Calculated properties

At the WC level, BiNa2Te4Y (P2/m) (biaxially strained by -1% in the (100) plane) shows an E_strain of 1.015 meV per atom and an average in-plane stress (tensile positive) of -0.505 GPa.
According to PET-OMat-S (machine-learned potential), TaFePtPd (I-4m2) (-1% biaxial strain in the (001) plane) has an E_strain of 2.559 meV per atom and an average in-plane stress (tensile positive) of -2.829 GPa.
According to PET-MAD-S 1.6 (machine-learned potential), C2GeSi3 (I-4m2) ((100) in-plane biaxial strain of +3%, no out-of-plane cell relaxation) has an E_strain of 27.20 meV per atom and an average in-plane stress (tensile positive) of 10.29 GPa.
At the optB86b-vdW level, molybdenum dinitride (MoN2) (P6_3/mmc) (+2.4% uniaxial deformation along [1-100]) shows an E_strain of 7.097 meV per atom and an axial stress under uniaxial loading (tensile positive) of 10.31 GPa.
According to rVV10, S6Te2Zr (C2/m) ((001) in-plane biaxial strain of -3%, no out-of-plane cell relaxation) has an E_strain of 12.82 meV per atom and an average in-plane stress (tensile positive) of -2.978 GPa.
At the vdW-DF2 level, BaO8PdV2 (P-3) (biaxially strained by +1% in the (11-20) plane) shows an E_strain of 0.598 meV per atom and an average in-plane stress (tensile positive) of 0.825 GPa.
According to r²SCAN, FH4K5 (R-3m) (+1.2% shear, axes [0001] and [11-20]) has an E_strain of 0.135 meV per atom and a shear stress of 0.167 GPa.
According to PET-OMAD-S (machine-learned potential), PdSn2 (Fm-3m) (-1.5% uniaxial strain along [001]) has an E_strain of 0.991 meV per atom and an axial stress under uniaxial loading (tensile positive) of -0.946 GPa.
According to MACE-MPA-0 (machine-learned potential), AlGa2InSb4 (Amm2) ((100) in-plane biaxial strain of -3%, no out-of-plane cell relaxation) has an E_strain of 21.44 meV per atom and an average in-plane stress (tensile positive) of -3.891 GPa.
At the mBEEF level, Mg4Se3Te (Pm-3m) ((111) in-plane biaxial strain of +2%, no out-of-plane cell relaxation) shows an E_strain of 7.791 meV per atom and an average in-plane stress (tensile positive) of 2.837 GPa.
According to BLYP+D3(BJ), copper trifluoride (CuF3) (P6_322) ((10-10) in-plane biaxial strain of -3%, no out-of-plane cell relaxation) has an E_strain of 12.50 meV per atom and an average in-plane stress (tensile positive) of -6.337 GPa.
At the rigid-ion Morse (force field) level, geikielite (magnesium titanium trioxide) (R-3) (-4.5% uniaxial deformation along [0001]) shows an E_strain of 16.55 meV per atom and an axial stress under uniaxial loading (tensile positive) of -11.13 GPa.
According to r²SCAN, F6GaY (Fm-3m) (biaxially strained by -2% in the (001) plane) has an E_strain of 11.76 meV per atom and an average in-plane stress (tensile positive) of -5.950 GPa.
According to GFN1-xTB (tight binding), Al4As4Ga2NP (Cm) (+4.5% shear, axes [001] and [010]) has an E_strain of 4.630 meV per atom and a shear stress of 1.623 GPa.
At the r²SCAN level, Li4AgCl5 (R3m) (+2% uniaxial strain along [1-100], other dimensions held) shows an E_strain of 0.939 meV per atom and an axial stress under uniaxial loading (tensile positive) of 0.692 GPa.
At the r2SCAN+D3(BJ) level, rock-salt calcia (Fm-3m) (+1.6% uniaxial deformation along [110]) shows an E_strain of 2.134 meV per atom and an axial stress under uniaxial loading (tensile positive) of 3.124 GPa.